Simulation summary

rev-vdW-DF2 gives the band of the Ge-H stretch of GeH bonded to Si (one mode per cell) at the reacting site after the step GeH3* → GeH* + H2(g) (at two bonded surface atoms (Si-GeH3 and Si-H)) on otherwise H-saturated Si(110) surface (cell covering 1.3 square nanometres) (remark: not checked against measurements; the product may have lower forms) an infrared intensity per cell for polarization perpendicular to the surface of 3.3 km/mol.